According to r²SCAN, the Cl-doped (10-13)[1-210] symmetric tilt grain boundary in hcp Ru (solute coverage of 1.5 nm⁻²) (remark: this method missed its lab check) has a ΔE_seg of the lowest-energy segregation site vs. the most stable bulk Ru site (negative = favourable) of -1.41 eV.